First-principles data

CCSD(T)//ωB97X-D3(BJ) gives the gas-phase ion-pair formation e⁻ + NiPr2 → NiPr⁺ (rearranged) + iPr⁻ + e⁻ (parent molecule: diisopropylaminyl radical) (remark: not checked against measurements) a thermodynamic threshold (T = 0 K) of 9.84 eV.
ωB97M-V//ωB97X-D3(BJ) predicts that the gas-phase dissociative electron attachment e⁻ + SnMe3(NH2) → SnMe3 + NH2⁻ (remark: not checked against measurements) has a thermodynamic threshold (T = 0 K) of 2.64 eV.
ωB97M-V//ωB97X-D3(BJ) gives the gas-phase dissociative electron attachment e⁻ + ZnMe(NHMe) → Zn(NHMe)⁻ + CH3 (remark: not checked against measurements) a thermodynamic threshold (T = 0 K) of 2.02 eV.
r2SCAN-D4//ωB97X-D3(BJ) predicts that the gas-phase dissociative electron attachment e⁻ + LuMe3 → LuMe2⁻ + CH3 (remark: not checked against measurements) has a thermodynamic threshold (T = 0 K) of 1.83 eV.